1. InAlO3 [R3c]: PBEsol (remark: doubtful: it includes the strain energy of another functional's geometry) formation energy from the elements -2.32 eV/atom
2. monoclinic ordered PtGe0.25Si0.75 [Pm, No. 6], neutral vacant Pt site (site 1 of 4), 32-atom cell: PBEsol density of states within about 0.4 eV of the Fermi energy 0.266 states/eV per atom
3. osbornite (titanium nitride), (001) slab, 14.7 Å film: PBE density of states within about 0.2 eV of the Fermi energy 0.450 states/eV per atom
4. In3AsSb2 [P-3m1], P substituting for As, 1 in 4: PBEsol a 4.077 Å, lattice parameter c 10.68 Å, mean dopant–neighbour distance over the 6 closest atoms 2.766 Å, relative change in volume per atom -0.786 %
5. hexagonal beryllium selenide [P63mc, No. 186], neutral interstitial Be, under -3% of biaxial strain in the (0001) plane, 36-atom cell, Se-rich: r2SCAN (remark: doubtful: it includes the strain energy of another functional's geometry) energy of formation 6.55 eV
6. monoclinic H4MgZnO4 [C2/m, No. 12]: PBE+D3(BJ) conduction-band effective mass 0.38 m_0
7. tetragonal ordered Hf0.5Zr0.5O2 [P-4m2, No. 115], neutral vacant Zr site, 24-atom cell: PBE total magnetic moment per cell 4 μ_B, largest local spin magnetic moment μ_spin 0.776 μ_B
8. rhombohedral TiPbBr6 [R3, No. 146], free-standing 2D crystal, 4 layers: PBE+D3(BJ) average distance from each atom to its closest neighbor 2.585 Å, separation of the outermost nuclei along the surface normal 20.80 Å, average spacing between neighboring layers 5.928 Å
9. orthorhombic ordered W0.5Mo0.5 [Cmmm, No. 65], (010) slab, 6.7 Å film: LDA work function 5.01 eV
10. rhombohedral SnSb2Se2Te2 [R3m, No. 160], free-standing 2D crystal, 1 layer: LAK (remark: doubtful) E_vac − E_CBM 4.52 eV
11. tetragonal AlTh2 [I4/mcm, No. 140]: MACE-MPA-0 (machine-learned potential) volume 28.0 Å3/atom
12. trigonal Zr2HfN3 [P-3m1, No. 164], F-for-N substitution (next to 3 Hf and 3 Zr), 1 in 12: PBEsol density of states within about 0.4 eV of the Fermi energy 0.337 states/eV per atom
13. monoclinic CuAu2Pt3 [C2/m, No. 12], (100) slab, 17.3 Å film: PBE work function 5.26 eV
14. Ta2O5 [Cmmm], (010) surface, 19.5 Å film: BLYP E_vac − E_CBM 4.23 eV [observed: Ta2O5 (phase not stated): electron affinity 3.2 eV]
15. ThTc2Si2 [I4/mmm], Ge substituting for Si, under +1.6% of biaxial strain in the (001) plane (on the ordered crystal's own axes), 1 in 10: PBEsol density of states within about 0.4 eV of the Fermi energy 0.869 states/eV per atom
16. monoclinic Sn2Si3Ge [Cm, No. 8]: PBE mean separation ⟨d⟩ between silicon and its 4 closest neighbors 2.486 Å, mean separation ⟨d⟩ between germanium and its 4 closest neighbors 2.536 Å
17. monoclinic GaScY2N4 [Cm, No. 8], (010) slab, 6.5 Å film: PBEsol E_vac − E_CBM 1.99 eV
18. iridium, (111)-oriented film, about 11 Å thick, with Ru for the outermost Ir: PBEsol average distance from each atom to its closest neighbor 2.634 Å, separation of the outermost nuclei along the surface normal 8.678 Å, distance from a substituted site to the nearest host atom in the film 2.615 Å
19. cubic PbFeRu2 [Fm-3m, No. 225], (110) slab, 11.0 Å film: PBEsol average distance from each atom to its closest neighbor 2.590 Å, geometric slab thickness excluding atomic radii 9.638 Å, smallest interatomic separation 2.510 Å
20. MnP-type palladium monosilicide, (010) slab, 3.5 Å film: PBE work function 4.58 eV
21. trigonal TiSi3C4 [P3m1, No. 156], (11-20) slab, 7.8 Å film: PBE theoretical bandgap 0.76 eV
22. tetragonal Cu2LaSi2 [I4/mmm, No. 139], Ge-for-Si substitution, 1 in 10: revPBE+D3(BJ) (remark: doubtful: it includes the strain energy of another functional's geometry) substitution energy 0.09 eV
23. cubic ordered Zn0.25Hg0.75Te [P-43m, No. 215]: MACE-MPA-0 (machine-learned potential) volume 35.2 Å3/atom
24. trigonal ZnHgCdSe3 [P3m1, No. 156]: r2SCAN theoretical E_g (direct) 0.445 eV